Computed values

compound & space group & system & theory & remark & result \\
\hline
Ni2AuSn4 & No. 166 & single-crystalline, specularity parameter p = 0, average over crystal orientations & RPBE + a Boltzmann size-effect model & not checked against measurements; its bulk resistivity comes from a calculation that missed its lab check & film resistivity ρ at t = 5 nm, T = 295 K 29.6 μΩ-cm; film resistivity ρ at t = 10 nm, T = 295 K 22.3 μΩ-cm; film resistivity ρ at t = 20 nm, T = 295 K 18.4 μΩ-cm; film resistivity ρ at t = 50 nm, T = 295 K 16.0 μΩ-cm \\
LiRh3 & No. 44 & single-crystalline, specularity parameter p = 0, average over crystal orientations & r²SCAN + a Boltzmann size-effect model & not checked against measurements; its bulk resistivity comes from a calculation that missed its lab check & film resistivity ρ at t = 5 nm, T = 295 K 20.4 μΩ-cm; film resistivity ρ at t = 10 nm, T = 295 K 16.5 μΩ-cm; film resistivity ρ at t = 20 nm, T = 295 K 14.5 μΩ-cm; film resistivity ρ at t = 50 nm, T = 295 K 13.4 μΩ-cm \\
Lu2Au2In & P4/mbm & (100) top surface, current in that plane and perpendicular to [001], single crystal with fully diffuse surfaces & RPBE + a Boltzmann size-effect model & not checked against measurements; its bulk resistivity comes from a calculation that missed its lab check; the phonons aren't converged; the lattice has imaginary phonons at 295 K in one or more functionals & film resistivity ρ at t = 5 nm, T = 295 K 75.0 μΩ-cm; film resistivity ρ at t = 10 nm, T = 295 K 65.0 μΩ-cm; film resistivity ρ at t = 20 nm, T = 295 K 59.9 μΩ-cm \\